## Mn3FeNi2 (110) (space group P4/mmm), 8.1 Å thick layer
GGA-PBEsol results
remark: doubtful
DOS near EF (about ±0.2 eV): 0.815 states/eV per atom
electron spin polarization in an energy window around EF: 7.69 %
largest local magnetic moment (spin contribution): 3.695 μ_B

## PdCu4Zn5, (110)-oriented film, ≈8 Å thick, Zn → Cd substitution at the outermost Zn sites
SG4 results
remark: doubtful
DOS near EF (about ±0.2 eV): 0.389 states/eV per atom

## Mn5FeCo4 (space group P4/mmm)
PBEsol+SOC results
DOS near EF (about ±0.2 eV): 0.942 states/eV per atom
largest local magnetic moment (spin contribution): 2.787 μ_B
maximum absolute site-resolved orbital moment m_orb: 0.045 μ_B

## GdCd3 (space group P63/mmc)
r²SCAN results
DOS near EF (about ±0.2 eV): 0.521 states/eV per atom
electron spin polarization in an energy window around EF: -12.01 %
largest local magnetic moment (spin contribution): 6.916 μ_B

## VW, (001) film, about 9 Å thick ({110} on the underlying cubic axes), with Hf for the outermost V
GGA-PBEsol results
DOS near EF (about ±0.2 eV): 1.001 states/eV per atom

## Zr6NbRh5 (space group Immm), (001) surface, 20.6 Å film
r2SCAN+SOC results
DOS near EF (about ±0.2 eV): 0.671 states/eV per atom

## Ta5W4Cu (110) (space group P4/mmm), 9.1 Å thick layer
HSE results
DOS near EF (about ±0.2 eV): 0.624 states/eV per atom

## Zr3Pt2AuAl3 (space group P-62m)
r²SCAN results
DOS near EF (about ±0.2 eV): 0.461 states/eV per atom

## NbPd2 (space group Immm), (010) surface, 9.8 Å film
HSE results
DOS near EF (about ±0.2 eV): 0.563 states/eV per atom

## BaHg2 (110) (space group Imma), 8.6 Å thick layer
r²SCAN results
DOS near EF (about ±0.2 eV): 0.899 states/eV per atom

## RhPt8Pd2 (001) (space group C2/m), 17.8 Å thick layer
GGA-PBEsol results
DOS near EF (about ±0.2 eV): 1.803 states/eV per atom

## PtB (100) (space group I4/mmm), 7.6 Å thick layer
r2SCAN+D3(BJ)-ATM+SOC results
DOS near EF (about ±0.2 eV): 0.422 states/eV per atom